Computed values

According to transition-state theory on ωB97M-V//r2SCAN+rVV10 with a CCSD(T) cluster correction, the reaction GeH2(g) + Cl* → GeH2Cl* (insertion in a surface bond) at a surface Ge atom next to Ge on Cl-covered Si(001)-2×1 (periodic surface cell, 2.36 nm²) (remark: not checked against measurements; a barrierless path may exist) has a log10 of the rate of crossing the barrier in s⁻¹ (from the gas at 1 Torr, per free site, 400 °C) of 3.0, a log10 of the rate of crossing the barrier in s⁻¹ (from the gas at 1 Torr, per free site, 600 °C) of 2.7, a log10 of the rate of crossing the barrier in s⁻¹ (from the gas at 1 Torr, per free site, 800 °C) of 2.6, a log10 of the rate of crossing the barrier in s⁻¹ (from the gas at 1 Torr, per free site, 1000 °C) of 2.5, a log10 of the rate constant of crossing the barrier in s⁻¹ (from the adsorbed state, 400 °C) of 11.5 and a log10 of the rate constant of crossing the barrier in s⁻¹ (from the adsorbed state, 600 °C) of 11.7.

According to PBEsol, YPdPb [P-62m, hexagonal] (DFT-r2SCAN optimised crystal structure) has a product ρλ of resistivity and mean free path (constant mean free path, along a) of 52.8 ×10⁻¹⁶ Ω m², a product ρλ of resistivity and mean free path (constant mean free path, along c) of 13.2 ×10⁻¹⁶ Ω m² and a product ρλ of resistivity and mean free path (constant mean free path, from the conductivity's mean over directions) of 26.4 ×10⁻¹⁶ Ω m².

According to r2SCAN ΔSCF on r2SCAN+rVV10 geometries, a surface Ru atom (bonded to 9 Ru, and to O of the adsorbate; 1.2 Å below the adsorbate-free surface's top heavy atom; one of 3 alike) beside reacted MeSO3H (split into CH3O3S (on Ru) and H (on O)) on Ru(0001)-(2×2) with 0.25 ML of O in hcp sites (adsorbate coverage of 0.99 per nm²) (remark: its lab check passed, but had no case like this; other products may be lower) has a core-level Ru 3d5/2 binding energy (from the Fermi level, calibrated to one measured line) of 279.91 eV, a core-level Ru 3d5/2 binding-energy shift (relative to the substrate's own line) of -0.08 eV, an initial-state part of the Ru 3d5/2 shift (relative to the substrate's own line) of -0.07 eV and a final-state (screening) part of the Ru 3d5/2 shift (relative to the substrate's own line) of -0.01 eV.

According to r2SCAN+rVV10, a C atom (bonded to 2 H, C and Al, and to Ni of the surface) of intact adsorbed AlEt3 on clean NiSi(010) slab (Miller indices referred to the Pnma cell with b shortest) (adsorbate coverage of 0.89 per nm²) (remark: the thin slab distorts; the surface is metastable, as it has a lower form; at best metastable, as a reacted form is lower) has a shortest bond length C-H of 1.10 Å, a longest bond length C-H of 1.11 Å, a bond length C-C of 1.53 Å, a bond length C-Al of 2.21 Å, a bond length C-Ni (to the surface) of 2.10 Å and a height above the adsorbate-free surface's top heavy atom of 2.4 Å.

At the DD-PBE0 on HSE06 geometries level, P at the C position paired with a C monovacancy (P_C–V_C) in 4H-SiC [P63mc, hexagonal] (4H polytype, charge +2, spin 1/2, on the quasi-cubic site of C and the quasi-cubic site of C, about C1 symmetry, nucleus: P with 4 Si at 2.16 to 2.21 Å, part of the defect, 3.56 Å from the atom with the most spin) (remark: the isotropic part lacks core polarization) shows an isotropic ³¹P hyperfine coupling a of -0.33 MHz and an axial ³¹P hyperfine coupling b (A∥ = a + 2b) of 4.33 MHz.

According to transition-state theory on PBE0-D3(BJ), the gas-phase reaction SiF3(OEt) → SiF3(OH) + C2H4 (remark: not checked against measurements) has a log10 of the high-pressure rate constant in s⁻¹ (200 °C) of -13.2, a log10 of the high-pressure rate constant in s⁻¹ (300 °C) of -8.5 and a log10 of the high-pressure rate constant in s⁻¹ (400 °C) of -5.2.

According to r2SCAN, zirconium–aluminum divacancy in Zr3Al [Pm-3m, cubic] (remark: not checked against measurements; a lower path may exist) has a migration volume of 3.2 Å³, a Vineyard attempt frequency of 17 THz and a magnitude of the saddle's imaginary frequency of 4.1 THz.

According to r2SCAN+rVV10, tetragonal ZrO2:Ge (P42/nmc, Ge at 6.25% of cations) (polar-phase (001) in-plane lattice, ε_∥ = +3%, this phase in its lowest-energy epitaxial orientation, single quasirandom Zr30Ge2O64 supercell) (remark: this method missed its lab check; the tetragonal cell is distorted, and is tetragonal only on average) has an energy relative to the monoclinic film of 36.5 meV per formula unit.

According to optB88-vdW//r2SCAN+rVV10, the reaction O-H* + SiMe2(NMe2)2 → O-SiMe2(NMe2)* + HNMe2 (SiMe2(NMe2)2 = bis(dimethylamino)dimethylsilane) on amorphous Ta2O5 surface with an OH density of 4.7 nm⁻² (simulation cell cross-section 1.27 nm²) (remark: not checked against measurements; one patch of a glass that a learned potential made; the slab has a lower form) has a reaction energy (from the separated reactants to the adsorbed products) of -2.18 eV, a reaction energy (from the separated reactants to the separated products) of -1.32 eV, a reaction energy (from the separated reactants to the separated products, with the surface annealed) of -1.72 eV and a desorption energy of the gaseous product of 0.86 eV.

At the RPBE//rev-vdW-DF2 level, the reaction Mo((CH3)3CN)2(N(CH3)2)2(g) + 3/4 NH3(g) → Mo(s) + 5/2 CH3C(CH3)NH(g) + 2 HN(CH3)2(g) + 1/4 CH3CN(g) (remark: this method missed its lab check, putting depositions too far uphill) shows an electronic reaction energy of 0.97 eV, a reaction free energy with each gas at 1 bar (200 °C) of -1.60 eV, a reaction free energy with each gas at 1 bar (300 °C) of -2.10 eV and a reaction free energy with each gas at 1 bar (400 °C) of -2.59 eV.

At the HSE06 ΔSCF level, an O atom (bonded to 2 Si at 1.59 to 1.79 Å with an angle of 134°; 2.3 Å from the defect's centre; 4.1 Å into the amorphous SiO2 from the interface) at interstitial H (charge -1; 5.2 Å into the amorphous SiO2 from the interface) in a stack of monoclinic HfO2(001) on amorphous SiO2 (remark: atoms' shifts narrowly missed their lab check; one small model of the interface; includes this model's interface dipole) shows a core-level O 1s binding-energy shift (relative to the mean line inside the monoclinic HfO2 without the defect) of -0.71 eV.

According to rev-vdW-DF2//r2SCAN+rVV10, the reaction Hf(NMe2)4 → Hf(NMe2)3* + NMe2* (dissociative adsorption) on clean GaAs(110) (periodic surface cell, 1.35 nm²) (remark: r2SCAN+rVV10 missed its lab check on barriers; the saddle may be that of another motion) has an activation barrier (from the adsorbed state) of 0.71 eV, a transition-state energy (relative to the separated reactants) of -0.75 eV, a reverse barrier of 0.10 eV and an overall barrier (largest rise from any state to a later one) of 0.71 eV.

According to ωB97M-V//ωB97X-D3(BJ), gaseous Ge(hmds)⁻ (anion of: (bis(trimethylsilyl)amido)germanium) has a ground-state spin multiplicity of 3.

At the r2SCAN-D4/SMD//B3LYP-D4 level, Si–Si bond oxidation by H2O2 in the presence of NH3 in water (Si(SiH3)2(OH)-SiH3 cluster model of Si) (3 more explicit waters, c(etchant) = 1 mol/L, etchant preassembled, oxidation in multiple steps) (remark: this method missed its lab check) shows a Gibbs energy barrier at 25 °C (largest rise from the reactants or any minimum reached first) of 45.2 kJ/mol and a log10 of the Eyring rate per bond in s⁻¹ (25 °C, 1 mol/L of preassociated etchant) of 4.9.

At the ωB97X-D3(BJ) level, gaseous MoH2F3 (name: trifluorodihydridomolybdenum) shows a largest F-Mo-H angle of 129 degrees and a H-Mo-H angle of 53 degrees.

At the HSE06 on r2SCAN geometries level, an O atom (bonded to 2 In and 1 Ga; 3.97 Å from the defect) at interstitial H (charge -1; as a hydroxyl; nearest metals In at 2.7 Å, In at 2.7 Å, In at 2.7 Å, In at 2.8 Å and In at 2.9 Å) in amorphous In-Ga mixed oxide with a molar In-to-Ga ratio of 3:1 (remark: such values missed their lab check; a learned potential made the glass; it may ionize in a larger cell; metals trap two of the electrons, and in HSE06 such forms are almost never as stable as charge +1) shows a quadrupole coupling C_Q of ¹⁷O of 6.05 MHz.